DFT-PBEsol predicts that Ca5NbO6 (C2/m, no. 12) has a shortest bond length from Ca to its first coordination sphere of 2.325 Å and a maximum first-shell bond length around calcium of 2.441 Å.
DFT-r2SCAN predicts that V5Ir (Cmmm, no. 65) has an average DOS within approximately ±0.2 eV of the Fermi level of 0.727 states/eV per atom, a direction-averaged ωp of 5.204 eV and a direction-averaged ρλ of 8.887 10⁻¹⁶ Ω m².
DFT (LDA) gives AlGaTe3 (Cc, no. 9) (under biaxial strain of +2% in the (100) plane) a calculated smallest valence-to-conduction band gap at the same k-point of 0.506 eV.
DFT-HSE06 predicts that copper(II) sulfate (CuSO4) (I-4, no. 82) (in the AgSO4 lattice) (remark: doubtful: the cells may be in different spin or electronic states, so their differences needn't come from the stated change) has a calculated bandgap energy of 3.62 eV.